Simulation summary

the Rh-Pt-Cu-Al compound RhPtCuAl$_3$ (space group #25) (lattice fixed to that of NiPtCuAl$_3$) was studied in optB88-vdW, where its calculated bandgap energy equals 0.00 eV.
LaBiIn$_2$O$_6$ (lanthanum bismuth indium oxide) (space group #31) was studied in hybrid DFT (HSE06), where its calculated bandgap energy equals 4.05 eV.
Ag2Ga2STe3 (space group P1) was studied in DFT (r2SCAN), where its calculated bandgap energy equals 0.87 eV.
Within hybrid DFT (HSE06), Pb$_4$STe$_3$ (space group #166) (+3% biaxial strain parallel to (0001)) is found to have a calculated bandgap energy of 0.71 eV.